Computed values

N2OSi2 (Cmc21), N vacancy, defect charge +2, electron spin 1/2, point symmetry ~C1 | r²SCAN on HSE06 geometries (remark: this charge is never the stable one) | spin population summed over all N atoms: 0.25 electrons | spin population summed over all O atoms: 0.09 electrons | spin population summed over all Si atoms: 0.66 electrons
amorphous InGaZnO4 of low density (5.53 g/cm³), O atom (neighbours Ga at 1.82 Å (which has 4 O), Ga at 1.86 Å (5 O), Zn at 2.07 Å (5 O)), defect-free, quenched sample 2, 1 eV broadening, energy scale calibrated to ZnO's measured peak | r²SCAN with a full core hole (remark: such values missed their lab check; a learned potential made the glass) | oxygen K-edge XAS onset (0.25 Mb cross-section threshold): 532.37 eV | center of mass of the O K-edge XAS spectrum between 528 and 548 eV: 538.85 eV | location of the 1st of 2 maxima in the O K-edge absorption cross-section: 535.2 eV | position of the 2nd of 2 oxygen K-edge absorption peaks: 542.6 eV
tetragonal (P42/nmc) HfO2 with Ba on 6.25% of the cation sites and compensating vacancies on 3.12% of the O sites, clamped to the polar phase's (001) plane at +2% biaxial strain, in its own lowest orientation, one quasi-random Hf30Ba2O62 cell | r²SCAN+rVV10 (remark: this method missed its lab check; the tetragonal cell is distorted, and is tetragonal only on average) | average low-frequency dielectric constant at constant strain: 27.6 | out-of-plane static dielectric constant (constant strain, c axis in plane): 31.9 | lowest principal static dielectric constant at constant strain: 21.6 | intermediate principal clamped static permittivity ε^S: 28.7 | greatest principal value of the static relative permittivity tensor at zero strain change: 32.4
(2×1) Si(001) with H termination everywhere else, band of the antisymmetric Si-H stretch of SiH3 bonded to Ge (2 modes per cell) at the reacting site after the step SiH4(g) → SiH3* + H* (at the two atoms of one dimer (bare Ge and bare Ge)), computational cell 2.4 nm² in area | rev-vdW-DF2 (remark: not checked against measurements; the product may have lower forms) | infrared intensity per cell for polarization perpendicular to the surface: 6.1 km/mol
α-cristobalite SiO2(101) with 4.9 single silanols per nm², recoil ejection of H from the surface, T = 0 K, cell area A = 1.63 nm², outward recoil ⊥ surface, outermost H bound to 1 surface O | r²SCAN molecular dynamics (remark: not checked against measurements) | estimated outward kinetic energy of the ejected H atom after a recoil of 7.426 eV: 0.22 eV | estimated outward kinetic energy of the ejected H atom after a recoil of 8.095 eV: 1.13 eV
GeH(SiH3)F-H + HF2⁻ (aqueous Ge-H cleavage, SiGe cluster model), 3 additional explicit water molecules, 1 M etchant, associative mechanism | PBE0-D3(BJ)/SMD//B3LYP-D4 (remark: this method missed its lab check) | Gibbs free energy of association of the separated reactants into the reactant complex at 25 °C: 20.0 kJ/mol | Gibbs energy of the addition intermediate at 25 °C measured from the isolated reactants: 19.2 kJ/mol | ΔG_TS2 (Ge-H breaking + H transfer, T = 25 °C, relative to the free reactants): 115.4 kJ/mol | relative Gibbs energy of the post-reaction complex (25 °C, separated reactants as zero): 8.0 kJ/mol
La:Hf0.5Zr0.5O2 in the antipolar Pbca phase, 6.25 cation% La, with compensating V_O on 1.56% of O sites, εxx = εyy = +2% referred to the polar phase's (001) plane, this phase's own lowest-energy orientation, one SQS realization, Hf15Zr15La2O63 | DFT-LDA (remark: not checked against measurements) | smallest of the three pseudocubic lattice parameters: 4.919 Å | middle pseudocubic lattice parameter: 5.123 Å | largest of the three pseudocubic cell lengths: 5.330 Å
adlayer of chd on Al-terminated RuAl(100), 1.61 nm² cell, chd: 1,3-cyclohexadiene | optB88-vdW//rev-vdW-DF2 (remark: not checked against measurements) | average adsorption energy per adsorbate at a coverage of 0.6 nm⁻² (negative if bound): -1.82 eV | average adsorption energy per adsorbate at a coverage of 1.2 nm⁻² (negative if bound): -1.87 eV | average adsorption energy per adsorbate at a coverage of 1.9 nm⁻² (negative if bound): -1.87 eV | average adsorption energy per adsorbate at a coverage of 2.5 nm⁻² (negative if bound): -1.89 eV
amorphous In-Ga-Zn-O (In:Ga:Zn = 2:1:2), O atom (neighbours Ga at 1.85 Å (which has 4 O), Ga at 1.87 Å (4 O), Zn at 2.09 Å (3 O); 3.16 Å from the defect) at an O vacancy (charge 0; the missing O was bonded to 1 In, 1 Ga and 2 Zn; nearest metals Zn at 1.6 Å, Ga at 1.8 Å, Zn at 1.8 Å, In at 2.9 Å and Zn at 3.4 Å), 1 eV broadening, energies calibrated against the measured ZnO peak | LAK with a full core hole on r²SCAN geometries (remark: such values missed their lab check; a learned potential made the glass) | oxygen K-edge XAS onset (0.25 Mb cross-section threshold): 532.43 eV | center of mass of the O K-edge XAS spectrum between 528 and 548 eV: 538.40 eV | location of the 1st of 4 maxima in the O K-edge absorption cross-section: 534.0 eV | position of the 2nd of 4 oxygen K-edge absorption peaks: 536.6 eV | O K-edge XAS peak energy E_peak (3rd of 4): 538.5 eV | O K-edge XAS peak position (4th of 4 peaks): 543.8 eV
m-HfO2, substitutional Au on the Hf site, net magnetization 0 μB (q = +1), 1 μB (q = 0), metastable geometry for q = 0 | r²SCAN + one-dimensional multiphonon theory with HSE06 coupling (remark: one charge is never the lowest (negative U); from an extrapolated curve; other routes probably dominate; such values missed their lab check badly, and real capture can be far faster) | direct MPE electron capture cross section at 300 K (initial charge +1): 2.4e-24 cm²
gas-phase dissociative ionization e⁻ + CpH → Cp + H⁺ + 2 e⁻, parent molecule: cyclopentadiene | r²SCAN-D4//ωB97X-D3(BJ) | Eth (thermochemical, 0 K): 16.86 eV
gas-phase reaction Cu(hfac)(NMe3) → Cu(hfac) + NMe3, hfac: hexafluoroacetylacetonato | PBE0-D3(BJ) | d(Cu-N) to the leaving ligand in the reactant: 1.943 Å | total Wiberg-Mayer bond order to the leaving ligand: 0.31 | relaxed force constant of the dissociating bond: 152 N/m | q_Bader(LG), reactant (LG = leaving group): 0.16 e | electronic dissociation energy to unrelaxed fragments: 183 kJ/mol
gamma-InSe (R3m), interstitial P | hybrid DFT (HSE06) (remark: a lower state may be missing; this method missed its lab check on levels) | zero-phonon energy for hole capture at a centre of charge -1: 0.70 eV
SiH(NMe2)3 adsorbed on bare Co(0001), non-dissociative adsorption, θ = 1.19 nm⁻² | vdW-DF2 (remark: the same calculation in r2SCAN+rVV10 missed its lab check; at best metastable, as a reacted form is lower in r2SCAN+rVV10) | adsorbate binding energy Eb (more negative = stronger binding): -0.82 eV
ordered In0.75Al0.25As (P-43m), substitutional Ru on the Al site, ordered compound, μi set to the pure elements | rev-vdW-DF2 with HSE06 band edges (remark: not checked against measurements) | formation energy ΔEf with the Fermi level at the center of the bandgap: 2.38 eV | most stable charge state with the Fermi level at midgap: 1 e
Si4O5N2 (amorphous), reaction Si-O + HF → Si-F + H-O of one molecule with one Si-O bond, one bond chosen as representative, 1.61 Å long, coordination 2 O + 2 N at the attacked Si and 2 Si at the leaving O, angle at that O 167° | PBE0-D3(BJ) on r²SCAN+rVV10 geometries (remark: the same calculation in r2SCAN+rVV10 missed its lab check on reaction energies; a learned potential made the glass) | reaction energy relative to the gas-phase molecule and the pristine glass (negative = exothermic): 0.30 eV